Crystal, Case, Functional, Remark, Spin-up minus spin-down s-electron count in the atomic PAW sphere [electrons], l = 1 projected spin population in the atom's PAW augmentation sphere [electrons]
"a-InGaZnO4 (low density, 5.53 g/cc)", "O atom (neighbours Zn at 1.96 Å (which has 4 O), Zn at 2.05 Å (4 O), In at 2.19 Å (6 O), In at 2.51 Å (5 O); 3.38 Å from the defect) at an O vacancy (charge +1; the missing O was bonded to 3 In; nearest metals In at 1.9 Å, In at 2.0 Å, In at 2.6 Å, Ga at 2.9 Å and In at 3.1 Å)", HSE06 on r2SCAN geometries, a learned potential made the glass; this form is never the stable one in HSE06, 0.008, 0.071